Within DFT-PBE, Mg2SnHfO6 (space group R3) is found to have a conduction-band effective mass of 0.41 m₀.

Ti5SiN8 (space group No. 82) (-1% uniaxial strain along [100]) was studied in DFT-PBE, where its theoretical minimum direct band gap equals 1.266 eV.

Na6MnO4 (space group P63mc) was studied in PET-OMat-S (machine-learned potential), where its polycrystalline shear modulus in the Voigt-Reuss-Hill approximation equals 20.47 GPa, its Young's modulus (Voigt–Reuss–Hill average) equals 53.94 GPa, its c11 equals 77.12 GPa, its c12 equals 40.73 GPa, its c13 equals 32.89 GPa and its c33 equals 77.24 GPa.

Within DFT-PBE, Zn3SiO5 (space group No. 129) (+1% biaxial strain in the (001) plane) is found to have a conduction-band effective mass of 0.27 m₀.

Within DFT-PBE, MoCrO6 (space group No. 38) (at 6 GPa) (remark: doubtful) is found to have a harmonic mean of the directional hole effective masses of 1.476 m₀.

Within PET-OMat-S (machine-learned potential), a free-standing 2D crystal of TiHfS2Se2 (+1% biaxial strain in its plane) is found to have a strain energy Es of 1.905 meV per atom and an average in-plane stress (tensile positive) of 0.802 N/m.

Within DFT-PBEsol, Li2FeTe2 (space group P-4m2) (remark: not the ground state) is found to have a volume of 24.4 Å³/atom.

Within SevenNet-0 (machine-learned potential), Sc2BiLaO6 (space group No. 164) is found to have a c44 of 63.86 GPa, a Poisson's ratio (Hill) of 0.338, a polycrystalline P-wave velocity of 6.015 km s⁻¹, a S-wave velocity of the polycrystalline material of 2.976 km s⁻¹ and a Debye temperature from elastic wave velocities of 402.0 K.